First-principles data

Mg3Sn2S3Te2 (#160)
functional: PET-OMAD-S (machine-learned potential)
minimum optical phonon frequency ω_min at the Γ point (imaginary modes negative): 40.03 cm⁻¹

Fe12NiPd3 (#221)
functional: DFT (PBEsol)
minimum optical phonon frequency ω_min at the Γ point (imaginary modes negative): 59.41 cm⁻¹

Zr2FeN (#194)
functional: PET-OMat-S (machine-learned potential)
minimum optical phonon frequency ω_min at the Γ point (imaginary modes negative): 47.23 cm⁻¹

Zr3PtNiCuAl3 (#174)
functional: EAM (force field)
minimum optical phonon frequency ω_min at the Γ point (imaginary modes negative): 73.31 cm⁻¹

Hf3VRh4 (#139)
functional: DFT (PBEsol)
minimum optical phonon frequency ω_min at the Γ point (imaginary modes negative): -63.65 cm⁻¹

RbLiSe (#129), +2.4% strain applied along the [100] axis
functional: DFT (PBEsol)
minimum optical phonon frequency ω_min at the Γ point (imaginary modes negative): 66.37 cm⁻¹
average electronic part of the relative permittivity: 4.200
zero-frequency electronic refractive index (directional average): 2.050

MgCuSe2 (P-6m2)
functional: DFT (PBEsol)
minimum optical phonon frequency ω_min at the Γ point (imaginary modes negative): 51.58 cm⁻¹

YAg2Al2 (I4/mmm)
functional: PET-MAD-S 1.6 (machine-learned potential)
minimum optical phonon frequency ω_min at the Γ point (imaginary modes negative): 92.11 cm⁻¹

La2CoAlO6 (R-3)
functional: MACE-MPA-0 (machine-learned potential)
minimum optical phonon frequency ω_min at the Γ point (imaginary modes negative): 38.44 cm⁻¹

Cd2Al3GaS8 (#5)
functional: PET-MAD-S 1.6 (machine-learned potential)
minimum optical phonon frequency ω_min at the Γ point (imaginary modes negative): 52.42 cm⁻¹

Sc2PdAg (Fm-3m)
functional: WC
minimum optical phonon frequency ω_min at the Γ point (imaginary modes negative): 80.10 cm⁻¹

LuHfN2 (#166)
functional: PET-OMat-S (machine-learned potential)
minimum optical phonon frequency ω_min at the Γ point (imaginary modes negative): 113.7 cm⁻¹